Calculations on Mg7Au2 (P-3m1) with DFT-r2SCAN yield a bulk elastic modulus of 57 GPa.

Calculations on Cu(O₂)F (C222₁) with r2SCAN+rVV10 yield a bulk elastic modulus of 74 GPa.